First-principles data

| Formula | Space group | System | Theory | Enthalpy relative to the I4/m structure [meV/atom] |
|---|---|---|---|---|
| ordered K₀.₈Na₀.₂Cl | I4/mmm | at 4 GPa | SevenNet-0 (machine-learned potential) | 7.690 |